Calculations on the neutral thallium vacancy in TlPdF₃ (thallium palladium fluoride) [#221] (40-atom simulation cell, with respect to the elemental phases) with HSE06 (remark: doubtful: it includes the strain energy of another functional's geometry) yield a formation energy of 1.42 eV.
Calculations on potassium incorporated on the barium sublattice in Ba₂In₂O₅ (barium indium oxide) [#12] (K doping level: 12.5%) with HSE06 (remark: doubtful: the result may have an error that comes from the set-up or the analysis) yield a mean distance from the doped site to its 7 nearest neighbours of 2.970 Å.